Calculated properties

Co₀.₇₅Re₀.₂₅ (P6₃/mmc), random solid solution / r2SCAN meta-GGA / mixing energy: 126.8 meV/atom / interaction parameter: 0.676 eV per shared site / net spin moment: 1.12 μB/atom / density: 12.92 g/cm³ / volume above Vegard's law: 0.9 %
tetragonal Ag₂HgS₄Si (I4̄2m), Si vacancy, growth conditions giving the lowest defect formation energy / r²SCAN with HSE06 band edges / formation energy with Fermi level at valence band top (charge +4): 1.50 eV / formation energy with Fermi level at valence band top (charge +3): 0.91 eV / formation energy with Fermi level at valence band top (charge +2): 0.63 eV / formation energy with Fermi level at valence band top (charge +1): 1.73 eV / formation energy with Fermi level at valence band top (charge 0): 2.08 eV / formation energy with Fermi level at valence band top (charge -1): 3.14 eV